{"compound": "tetragonal LiCd2GaSe4", "space_group": "I-4, tetragonal", "method": "HSE06", "theoretical lowest direct bandgap [eV]": 2.236}
{"compound": "tetragonal zircon bismuth vanadate", "space_group": "I4_1/amd, tetragonal", "system": "(001) in-plane biaxial strain of +1.5%", "method": "HISS", "theoretical lowest direct bandgap [eV]": 4.551, "E_strain [meV atom⁻¹]": 3.810, "mean biaxial stress (tension positive) [GPa]": 2.776}
{"compound": "cubic Ba2AlNbO6 (barium aluminum niobate)", "space_group": "Fm-3m, cubic", "method": "DSH", "theoretical lowest direct bandgap [eV]": 5.597}
{"compound": "cubic BaCa3Te4", "space_group": "Pm-3m, cubic", "method": "MS2", "theoretical lowest direct bandgap [eV]": 1.861}
{"compound": "monoclinic SrTiO3 (strontium titanate)", "space_group": "P2_1/m, monoclinic", "system": "ε = +3% along [001], all other strain components zero", "method": "PBEsol", "theoretical lowest direct bandgap [eV]": 4.043, "measured": "unstrained SrTiO3 (cubic perovskite, Pm-3m): smallest direct gap 3.75 eV"}
{"compound": "CsLiTe", "space_group": "P-6m2", "method": "PBEsol+D3", "theoretical lowest direct bandgap [eV]": 2.038}
{"compound": "tetragonal CsRbAg2Se2", "space_group": "P4mm, tetragonal", "method": "r2SCAN+D3(BJ)", "theoretical lowest direct bandgap [eV]": 1.135}
{"compound": "AlB3N4", "space_group": "P-43m", "system": "+3% uniaxial strain along [111], other dimensions held", "method": "CAM-B3LYP", "theoretical lowest direct bandgap [eV]": 8.270}
{"compound": "hexagonal ZnS (zinc sulfide)", "space_group": "P6_3mc, hexagonal", "system": "biaxially strained by +3% in the (0001) plane, cell otherwise fixed", "method": "r2SCAN", "theoretical lowest direct bandgap [eV]": 2.353, "measured": "unstrained ZnS (zincblende, F-43m): band gap 3.54 eV (300 K, direct)"}
{"compound": "SnHgS2", "space_group": "P3m1", "system": "+1.5% uniaxial strain along [11-20], other dimensions held", "method": "HSE06", "remark": "doubtful: two programs disagree under PBEsol", "theoretical lowest direct bandgap [eV]": 1.011}
{"compound": "KInRuH6", "space_group": "P312", "method": "r2SCAN", "theoretical lowest direct bandgap [eV]": 2.417}
{"compound": "Ga3Al5As8", "space_group": "R3m", "method": "r2SCAN0+SOC", "theoretical lowest direct bandgap [eV]": 2.666}
{"compound": "rhombohedral CdSe (cadmium selenide)", "space_group": "R3m, rhombohedral", "method": "HSE06", "theoretical lowest direct bandgap [eV]": 1.576, "measured": "CdSe (hexagonal, P63mc): band gap 1.74 eV"}
{"compound": "rhombohedral Sc4In3N7", "space_group": "R3m, rhombohedral", "system": "under uniaxial strain of -4.5% in the [0001] direction", "method": "DD-r2SCANH", "theoretical lowest direct bandgap [eV]": 2.729}
{"compound": "cubic Cs2TiF6 (cesium hexafluorotitanate)", "space_group": "Fm-3m, cubic", "method": "B3PW91", "theoretical lowest direct bandgap [eV]": 7.519, "median optical excitation energy [eV]": 15.46}
{"compound": "tetragonal BeZn3Te4", "space_group": "P-4m2, tetragonal", "method": "DD-RSH-CAM+SOC", "theoretical lowest direct bandgap [eV]": 2.676}